Calculated properties

| compound | space group | theory | remark | formation enthalpy [eV per atom] |
|---|---|---|---|---|
| Hg4ZnSSe4 | R3m | DFT-r2SCAN | - | -0.35 |
| Sr2SnS3Se | Ama2 | DFT (LDA) | doubtful: it includes the strain energy of another functional's geometry | -1.44 |
| BaCuBiSe3 | P21/m | DFT (LDA) | doubtful: it includes the strain energy of another functional's geometry | -0.90 |
| SrTiPt2In | I-4m2 | DFT-HSE06 | - | -0.76 |
| MgPt2Si | I4/mmm | SCAN+rVV10 | - | -0.75 |
| LaAlCN2O2 | P3m1 | DFT (LDA) | - | -1.74 |
| Al2CO | I-42d | DFT-PBEsol | - | -1.25 |
| K2CdFCl3 | Immm | DFT-r2SCAN | - | -2.11 |